KLa2TaS4O2 (P-1); DFT (r2SCAN) (remark: without LO-TO splitting); ω_max(Γ) 650 cm⁻¹
BaNi2P2 (I4/mmm), at 3 GPa; hybrid DFT (HSE06) (remark: without LO-TO splitting); ω_max(Γ) 350 cm⁻¹
Na5H4Cl (Immm); SevenNet-0 (machine-learned potential) (remark: without LO-TO splitting); ω_max(Γ) 751 cm⁻¹
BaCu2GeSe4 (I222), +1.5% biaxial strain in the (001) plane, other dimensions held; DFT (r2SCAN) (remark: without LO-TO splitting); ω_max(Γ) 271 cm⁻¹
HfTi3N2 (Amm2); SevenNet-l3i5 (machine-learned potential) (remark: without LO-TO splitting); ω_max(Γ) 475 cm⁻¹
Au3NbTe4 (P-43m), -1% biaxial strain in the (110) plane; DFT (r2SCAN) (remark: without LO-TO splitting); ω_max(Γ) 227 cm⁻¹
Al2PAs (Pmc21), at 2 GPa; DFT (r2SCAN) (remark: without LO-TO splitting); ω_max(Γ) 440 cm⁻¹
Mg2AuGaSe4 (I-42m); hybrid DFT (HSE06) (remark: without LO-TO splitting); ω_max(Γ) 282 cm⁻¹
GaAl4Sb5 (I-4); DFT (r2SCAN) (remark: without LO-TO splitting); ω_max(Γ) 314 cm⁻¹
Nb2RuAl3 (P63/mmc); DFT-PBEsol (remark: without LO-TO splitting); ω_max(Γ) 524 cm⁻¹
rock-salt HfN (Fm-3m), +5.4% shear strain between [001] and [110]; DFT (r2SCAN) (remark: without LO-TO splitting); ω_max(Γ) 497 cm⁻¹
Fe3CoPd2 (P4/mmm), on the lattice of Fe3CoNi2; DFT-PBEsol (remark: without LO-TO splitting); ω_max(Γ) 331 cm⁻¹
Ag4NiAu (P4/mmm), on the lattice of Rh4NiAu; DFT-PBEsol (remark: without LO-TO splitting); ω_max(Γ) 292 cm⁻¹
Ba2GeI6 (R-3m); optPBE-vdW (remark: without LO-TO splitting); ω_max(Γ) 135 cm⁻¹
Mg4TeSe3 (Pm-3m), +1% biaxial strain in the (111) plane; hybrid DFT (HSE06) (remark: without LO-TO splitting); ω_max(Γ) 263 cm⁻¹
titanium(I) fluoride (R-3m), at 3 GPa; HSE06+D3(BJ) (remark: without LO-TO splitting); ω_max(Γ) 583 cm⁻¹